{"formula": "Ca2HfGeO6", "sg": "Fm-3m", "xc": "PBE", "E_f [eV/atom]": -2.78}
{"formula": "ordered BaZn0.25Cd0.75OSe", "sg": "Pm", "xc": "r²SCAN", "E_f [eV/atom]": -1.77}
{"formula": "CdCl2", "sg": "R-3m", "case": "sheet, 1L", "xc": "rev-vdW-DF2", "E_f [eV/atom]": -1.18}
{"formula": "ScGaO3", "sg": "R-3", "xc": "PBEsol", "E_f [eV/atom]": -2.71}
{"formula": "Co3B", "sg": "Pnma", "xc": "PBEsol", "E_f [eV/atom]": -0.22}
{"formula": "InBNSb", "sg": "P3m1", "xc": "rev-vdW-DF2", "E_f [eV/atom]": 0.14}
{"formula": "SnSe2", "sg": "Fd-3m", "xc": "PW91", "remark": "doubtful: it includes the strain energy of another functional's geometry", "E_f [eV/atom]": -0.33, "observed": "SnSe2 (P-3m1): formation enthalpy = -124.7 kJ/mol (298 K)"}
{"formula": "α-quartz GeO2", "sg": "P3_221", "xc": "PBE", "remark": "doubtful: it includes the strain energy of another functional's geometry", "E_f [eV/atom]": -1.57, "observed": "formation enthalpy = -540.1 kJ/mol (quartz form, 298 K)"}
{"formula": "Na3AgIn2", "sg": "Fd-3m", "xc": "PBEsol", "E_f [eV/atom]": -0.14}
{"formula": "SnSi5GeC5", "sg": "Pm", "xc": "PBE", "remark": "doubtful: it includes the strain energy of another functional's geometry", "E_f [eV/atom]": 0.23}
{"formula": "ScAl2In3N6", "sg": "C2/m", "xc": "PBEsol", "E_f [eV/atom]": -0.63}
{"formula": "Sn14GeC", "sg": "F-43m", "xc": "PET-OMAD-S (machine-learned potential)", "E_f [eV/atom]": 0.20}